Simulation summary

* Hf2CrN3(001) surface [Immm, no. 71], d_slab = 4.6 Å: HSE06 highest spin magnetic moment among all atomic sites 2.633 μ_B
* CdNiF4, slab model of the (010) surface, ~10 Å thick ({110} of the parent tetragonal lattice): PBEsol+DMFT largest lasting magnetic moment of any d shell in the paramagnetic regime 1.935 μ_B, instantaneous d-shell moment (maximum over sites) 1.952 μ_B
* ordered Cs0.5Na2.5Bi [P3m1, no. 156]: PBEsol a 5.448 Å, c-axis length 11.30 Å, ρ 3.805 g cm⁻³, average nearest-neighbor distance 3.248 Å, shortest interatomic contact 3.091 Å
* TaNiGe(100) surface [Pnma, no. 62], d_slab = 12.4 Å: PBEsol DOS within ~0.2 eV of EF 0.836 states/eV per atom